formula, space group, system, measured, functional, remark, result
Ge1 Ta2 Te1, P-6m2, -, -, r²SCAN+rVV10, -, volume 19.2 Å^3/atom
SbAsSe3, R3m, -, -, HSE06 hybrid DFT, -, calculated E_g^dir 0.66 eV
CuZnF4, C2/m, temperature: 300, -, HSE06 hybrid DFT, without scattering by spins, largest eigenvalue of the κ_l tensor at 300 K (HSE06 + BTE) 6.85 W/mK; direction-averaged LTC in the isotopically pure limit at 300 K (phonon BTE at the HSE06 level) 5.54 W/mK; HSE06 lattice thermal conductivity in the a direction at 300 K from the phonon BTE 5.26 W/mK; bb component of the lattice thermal conductivity tensor at 300 K (BTE with HSE06 force constants) 5.81 W/mK; HSE06 lattice thermal conductivity κ_lat in the c direction at 300 K from the phonon Boltzmann equation 5.19 W/mK
As2 Be1 Si1, P-4m2, -, -, DD-RSH-CAM with spin-orbit coupling, -, calculated E_g 1.20 eV
Pb3Ta4O13, R3m, -, -, r2SCAN meta-GGA, -, net spin moment 0.00 μB per atom
ScGaAlN3, Cc, -, -, r2SCAN meta-GGA, -, formation energy -1.36 eV/atom
Lu1 Mo1 O4, C2/c, -, -, r²SCAN+U, -, volume 11.7 Å^3/atom
vanadium pentoxide, P4/n, -, "V2O5 (Pmmn): formation enthalpy -373 kcal/mol, or -2.31 eV/atom (298 K)", r²SCAN+rVV10, -, formation energy -2.51 eV/atom
Na4(CN)2(CN2), I-42d, (001) surface, -, r2SCAN meta-GGA, -, VBM depth below vacuum 5.13 eV
ScSbTe, P4/nmm, -, -, r²SCAN+rVV10, -, volume 25.2 Å^3/atom
Sr6CBi2, Fm-3m, -, -, r2SCAN meta-GGA, -, net spin moment 0.00 μB per atom
K8 Li1 Te1, R3m, -, -, r2SCAN meta-GGA, -, ρ_calc 1.18 g cm⁻³; energy relative to competing phases 32 meV/atom; energy of cohesion 1.41 eV/atom; total DOS at the Fermi energy 0.56 per eV per atom
ordered Sn0.5Ge0.5Te, Cm, -, -, r2SCAN meta-GGA, -, volume 30.7 Å^3/atom
Hf1 N4 Sr2 Zr1, R-3m, -, -, HSE06 hybrid DFT, -, calculated E_g^dir 1.78 eV; ρ_calc 7.26 g cm⁻³; energy relative to competing phases 11 meV/atom
Ac1 Cr1 O3, Pm-3m, -, -, r2SCAN meta-GGA, -, net spin moment 0.00 μB per atom
ordered Ge0.8Si0.2, P4_12_12, -, -, r2SCAN meta-GGA, -, formation energy 0.05 eV/atom